Crystal & Symmetry & Case & experiment & Functional & Remark & Result \\
\hline
ordered Si$_{0.5}$Ge$_{0.5}$ & P-6m2, hexagonal & under uniaxial strain of +2% in the [11-20] direction, other dimensions fixed & - & Tersoff (force field) & - & lowest optical phonon at the zone centre (negative if imaginary) 123.1 cm⁻¹ \\
w-boron nitride & P6$_{3}$mc, hexagonal & +1.5% isotropic strain within the (0001) plane & - & PET-OMAD-S (machine-learned potential) & - & lowest optical phonon at the zone centre (negative if imaginary) 434.7 cm⁻¹ \\
titanium dioxide & P3$_{1}$21, trigonal & in the GeO$_{2}$ lattice & unstrained TiO2 (phase not stated): refractive index = 2.71, size of the birefringence = 0.287 (single crystal); unstrained TiO2 (rutile, P42/mnm): electronic permittivity = 7.37 (weighted mean over directions) & DFT-LDA & - & lowest optical phonon at the zone centre (negative if imaginary) 117.0 cm⁻¹; mean electronic relative permittivity 4.676; long-wavelength refractive index (mean over directions) 2.162; birefringence (extraordinary less ordinary index) 0.110 \\
Na3As-type sodium antimonide & - & +0.8% isotropic strain within the (0001) plane & - & DFT (PBE) & - & lowest optical phonon at the zone centre (negative if imaginary) 51.54 cm⁻¹ \\
Pt1 Y2 Zn1 & P4/mmm, tetragonal & -0.5% isotropic strain within the (001) plane & - & r2SCAN meta-GGA & - & lowest optical phonon at the zone centre (negative if imaginary) 87.64 cm⁻¹ \\
L21 NbFe$_{2}$Al & - & -1.5% isotropic strain within the (001) plane & - & DFT (PBEsol) & - & lowest optical phonon at the zone centre (negative if imaginary) 238.6 cm⁻¹ \\
ordered In$_{0.25}$Ga$_{0.25}$Al$_{0.5}$P & P-4m2, tetragonal & - & - & DFT-LDA & - & lowest optical phonon at the zone centre (negative if imaginary) 67.94 cm⁻¹ \\
Al1 B1 In2 N6 Sc2 & Cm, monoclinic & - & - & PET-OMat-S (machine-learned potential) & - & lowest optical phonon at the zone centre (negative if imaginary) -42.63 cm⁻¹ \\
rock-salt lead selenide & - & +1% isotropic strain within the (001) plane & - & DFT (PBEsol) & - & lowest optical phonon at the zone centre (negative if imaginary) 49.21 cm⁻¹ \\
Sr2LaTaO6 & P4/mmm & - & - & SevenNet-0 (machine-learned potential) & - & lowest optical phonon at the zone centre (negative if imaginary) -261.2 cm⁻¹ \\
HfSe2 & - & sheet & - & SevenNet-0+D3(BJ) (machine-learned potential) & - & lowest optical phonon at the zone centre (negative if imaginary) 102.3 cm⁻¹ \\
ordered In$_{0.25}$Al$_{0.75}$N & P3m1, trigonal & - & - & DFT (PBEsol) & - & lowest optical phonon at the zone centre (negative if imaginary) 93.97 cm⁻¹ \\
Mo2 S8 Sn1 Zr1 & P2, monoclinic & - & - & GFN1-xTB (tight binding) & doubtful: it relaxed to a cell whose proportions differ from the given one's by over 8% & lowest optical phonon at the zone centre (negative if imaginary) -212.0 cm⁻¹ \\
cubic zirconium dioxide & Fm-3m, cubic & under 6 GPa & - & r2SCAN meta-GGA & - & lowest optical phonon at the zone centre (negative if imaginary) 269.2 cm⁻¹ \\
wurtzite indium arsenide & P6$_{3}$mc, hexagonal & +2% (0001) biaxial strain, out-of-plane dimension fixed & - & SevenNet-0 (machine-learned potential) & - & lowest optical phonon at the zone centre (negative if imaginary) 44.84 cm⁻¹ \\
Al2 Ru1 & I4/mmm, tetragonal & under uniaxial strain of +2% in the [100] direction, other dimensions fixed & - & SevenNet-0 (machine-learned potential) & - & lowest optical phonon at the zone centre (negative if imaginary) 137.7 cm⁻¹ \\
cadmium germanium nitride & P3m1, trigonal & - & - & MACE-MPA-0 (machine-learned potential) & - & lowest optical phonon at the zone centre (negative if imaginary) 67.33 cm⁻¹ \\
Os & P63/mmc & +2.25% biaxial strain in the (0001) plane & - & r2SCAN meta-GGA & - & lowest optical phonon at the zone centre (negative if imaginary) 167.3 cm⁻¹ \\
Al1 As8 B7 & Imm2, orthorhombic & - & - & GFN1-xTB (tight binding) & doubtful: it relaxed to a cell whose proportions differ from the given one's by over 8% & lowest optical phonon at the zone centre (negative if imaginary) -262.9 cm⁻¹ \\
Al1 As1 In2 P2 & P3m1, trigonal & - & - & DFT (PBEsol) & - & lowest optical phonon at the zone centre (negative if imaginary) 41.62 cm⁻¹ \\
ordered Ga$_{0.625}$Al$_{0.375}$S & P3m1, trigonal & - & - & PET-MAD-S 1.6+D3(BJ) (machine-learned potential) & - & lowest optical phonon at the zone centre (negative if imaginary) 15.76 cm⁻¹ \\
wurtzite indium phosphide & - & uniaxial strain ε = +3% along [0001] & - & revPBE & - & lowest optical phonon at the zone centre (negative if imaginary) 55.39 cm⁻¹ \\
O6 Sn1 Sr1 Ti2 & P4/mmm, tetragonal & - & - & MACE-MPA-0 (machine-learned potential) & - & lowest optical phonon at the zone centre (negative if imaginary) -173.4 cm⁻¹ \\
I1 Mg1 P1 Zn1 & P3m1, trigonal & under 2 GPa & - & DFT (PBEsol) & - & lowest optical phonon at the zone centre (negative if imaginary) 57.11 cm⁻¹ \\
Cs2Sn2Cl3I3 & Pmmm & - & - & PET-OMAD-S+D3(BJ) (machine-learned potential) & - & lowest optical phonon at the zone centre (negative if imaginary) -96.18 cm⁻¹ \\
Al3 B1 N4 & Cmc2$_{1}$, orthorhombic & - & - & DFT (PBE) & - & lowest optical phonon at the zone centre (negative if imaginary) 228.2 cm⁻¹; mean electronic relative permittivity 4.781; long-wavelength refractive index (mean over directions) 2.187 \\
ordered In$_{0.5}$Al$_{0.5}$P$_{0.5}$Sb$_{0.5}$ & R3m, rhombohedral & -1% isotropic strain within the (0001) plane & - & DFT-LDA & - & lowest optical phonon at the zone centre (negative if imaginary) 51.39 cm⁻¹ \\
Ni2 Pd1 Pt1 & Cmmm, orthorhombic & - & - & MACE-MPA-0 (machine-learned potential) & - & lowest optical phonon at the zone centre (negative if imaginary) 50.40 cm⁻¹ \\
ordered Mg$_{0.5}$Zn$_{0.5}$MoO$_{4}$ & P2, monoclinic & - & - & PET-OMat-S (machine-learned potential) & - & lowest optical phonon at the zone centre (negative if imaginary) 97.50 cm⁻¹ \\
Al4 Cu1 & Ccce, orthorhombic & - & - & MACE-MPA-0 (machine-learned potential) & - & lowest optical phonon at the zone centre (negative if imaginary) 60.10 cm⁻¹ \\
In1 Pt1 Tl1 & F-43m, cubic & - & - & DFT-LDA & - & lowest optical phonon at the zone centre (negative if imaginary) 118.3 cm⁻¹ \\
tungsten ditelluride & - & sheet, biaxially strained in plane by +1% & - & Stillinger-Weber (force field) & - & lowest optical phonon at the zone centre (negative if imaginary) 111.2 cm⁻¹ \\